At the r2SCAN level, Zr$_{8}$Ag intermetallic [I4/mmm] shows a N(E$_{F}$) of 1.55 per eV per atom. At the r2SCAN level, AgGa$_{5}$Al$_{6}$ intermetallic [C2/m] shows a N(E$_{F}$) of 0.35 per eV per atom. According to r2SCAN, CrNi$_{5}$Pt$_{6}$ intermetallic [Immm] has a N(E$_{F}$) of 1.02 per eV per atom. At the r2SCAN level, Mg$_{2}$Ag$_{5}$Ga$_{2}$ intermetallic [C2/c] shows a N(E$_{F}$) of 0.27 per eV per atom. According to r2SCAN+rVV10, La$_{2}$AlSe (lanthanum aluminum selenide) [Cmcm] has a N(E$_{F}$) of 0.59 per eV per atom. According to r2SCAN, Ni2Pt3Cu4 [C2/m] has a N(E$_{F}$) of 0.61 per eV per atom. At the r2SCAN level, ScTiIrGa intermetallic [P4mm] shows a N(E$_{F}$) of 0.73 per eV per atom. According to r2SCAN, CaPtInSn intermetallic [Amm2] has a N(E$_{F}$) of 0.30 per eV per atom. At the r2SCAN+rVV10 level, Ba6As2NS [P21/c] shows a N(E$_{F}$) of 0.29 per eV per atom. At the r2SCAN level, AgCu$_{2}$Se$_{3}$ (silver copper selenide) [Cc] shows a N(E$_{F}$) of 0.82 per eV per atom. According to r2SCAN, Sc$_{4}$MgRhIr$_{2}$ intermetallic [R$\bar{3}$m] has a N(E$_{F}$) of 0.31 per eV per atom. At the r2SCAN level, RhPd$_{3}$Ge$_{4}$ (rhodium palladium germanide) [Pm] shows a N(E$_{F}$) of 0.25 per eV per atom. At the r2SCAN level, HfTi$_{2}$Co$_{4}$As$_{4}$ (hafnium titanium cobalt arsenide) [Pm] shows a N(E$_{F}$) of 0.41 per eV per atom. According to r2SCAN, ordered ScPt$_{2}$Ga$_{0.5}$Al$_{0.5}$ [P$\bar{3}$m1] has a N(E$_{F}$) of 0.62 per eV per atom. According to r2SCAN, Ca2Pt4AlSi3 [P-4m2] has a N(E$_{F}$) of 0.51 per eV per atom. At the r2SCAN level, HfAuZn$_{2}$ intermetallic [Cmcm] shows a N(E$_{F}$) of 0.39 per eV per atom. At the r2SCAN level, Sc$_{5}$Re$_{8}$Si$_{12}$ (scandium rhenium silicide) [Amm2] shows a N(E$_{F}$) of 0.22 per eV per atom. According to r2SCAN, Ti5WIn2 [I4/mmm] has a N(E$_{F}$) of 0.56 per eV per atom. At the r2SCAN level, Ca$_{3}$Tl$_{5}$ intermetallic [Cmcm] shows a N(E$_{F}$) of 0.40 per eV per atom. At the r2SCAN level, Mg$_{3}$Ru$_{2}$PdSn$_{3}$ intermetallic [P$\bar{6}$2m] shows a N(E$_{F}$) of 0.42 per eV per atom. At the r2SCAN level, Ag$_{2}$Au$_{2}$Sn intermetallic [P4/mbm] shows a N(E$_{F}$) of 0.29 per eV per atom. At the r2SCAN level, La3Rh2Cu2Ge4 [Immm] shows a N(E$_{F}$) of 0.54 per eV per atom. According to r2SCAN, Pt$_2$IrRuLa$_6$ [R3] has a N(E$_{F}$) of 0.67 per eV per atom. According to r2SCAN, Tl2Cu2CrSe4 [C2/m] has a N(E$_{F}$) of 0.36 per eV per atom.